Simulation summary

According to r2SCAN+D3(BJ), Ba2MgSbO6 (Fm-3m) has an E_f of -2.53 eV atom⁻¹. At the MS-PBEl level, orthorhombic titanium tantalum silicide TiTa3Si2 (Fmm2) (remark: doubtful: it includes the strain energy of another functional's geometry) shows an E_f of -0.56 eV atom⁻¹. At the LDA level, tetragonal O2P2Se (I4/mmm) shows an E_f of -0.55 eV atom⁻¹. At the LDA level, CsMgBeBr5 (P1) (remark: doubtful: it includes the strain energy of another functional's geometry) shows an E_f of -1.64 eV atom⁻¹. At the r2SCAN level, monoclinic yttrium tin selenide Y2SnSe4 (C2/m) shows an E_f of -1.65 eV atom⁻¹. According to PBEsol, rhombohedral GeSiSn2 (R3m) has an E_f of 0.09 eV atom⁻¹. According to OFR2, rhombohedral strontium gallium phosphide SrGa2P2 (R-3m) has an E_f of -0.73 eV atom⁻¹. According to SCAN+rVV10, Lu2Sn2O7 (C2/m) has an E_f of -2.70 eV atom⁻¹.